Calculated properties

crystal & method & remark & VBM-referenced (+2/0) transition level standard deviation over sites at the upper edge of the valence band [eV] \\
\hline
self-trapped holes (a peroxide at charge +2) in amorphous In-Ga-Zn oxide (In:Ga:Zn = 1:1:2) & HSE06 & a learned potential made the glass; not checked against measurements, and a related check on crystals missed & 0.13 \\